First-principles data

| Compound | Symmetry | System | Theory | Remark | Density of states within about 0.2 eV of the Fermi level [states/eV per atom] |
|---|---|---|---|---|---|
| YLaAsSb | R3m | - | r2SCAN+D3(BJ) | - | 0.101 |
| Ni2AuZn | I4/mmm | -1.5% biaxial strain in the (001) plane | PBEsol | doubtful: the average over energy may be far from the value at the Fermi level itself, and can even change the other way | 0.888 |